Computed values

Calculations on MgF2(101) covered by Rh(001) with r2SCAN+rVV10 (remark: this method failed a lab check: a work of adhesion's change between two substrates) yield a work of separation of 0.740 J/m2, a min(W_sep, 2γ_metal) of 0.745 J/m2 and a Young's contact angle of 139 degrees. Calculations on rhombohedral BiMgZnInO6 [#146] with r2SCAN meta-GGA yield a shear modulus μ of 62 GPa and a Young modulus of 164 GPa. Calculations on P42/mnm ZnF2(101) on R-3 La4Ti3O12(0001) with r2SCAN+rVV10 with HSE06 band edges yield a VBO (ZnF2 − La4Ti3O12) of -2.18 eV and a CBO (ZnF2 − La4Ti3O12) of -0.527 eV. With r2SCAN meta-GGA, we obtain for tetragonal Mo4Ga2N [#123] an E_f of -0.01 eV atom⁻¹. With r2SCAN+rVV10, we obtain for Pm-3m KMgF3(110) on P42/mnm ZnF2(100) a work of separation of 1.21 J/m2, a shortest interfacial contact distance of 1.95 Å and an interfacial dipole of -0.871 eV. With r2SCAN+rVV10 with HSE06 band edges, we obtain for a TaB2(10-12) (P6/mmm)/CaO(100) (Fm-3m) stack (remark: this method failed a lab check: a barrier's change between two metals on one substrate) an n-type Schottky barrier of 1.16 eV and a p-type Schottky barrier of 4.15 eV. Calculations on anatase-structured TiO2(101) covered by Mo(110) with r2SCAN+rVV10 with HSE06 band edges yield an n-type Schottky barrier of 0.105 eV. With r2SCAN+rVV10 with HSE06 band edges, we obtain for a BaSe(100) (Fm-3m)/Y6WO12(01-12) (R-3) heterostructure, fit 2 a VBO (BaSe − Y6WO12) of 1.99 eV and a CBO (BaSe − Y6WO12) of 0.237 eV.